Compound; Space group; System; Functional; Result
monoclinic W6C5; C2/m; (1 1 0) surface plane, 4.4 Å thick film; r2SCAN; workfunction 4.29 eV
tetragonal Ir5Sn7; I4mm; -; PBE; "unit-cell edge length a 8.665 Å; c 6.556 Å"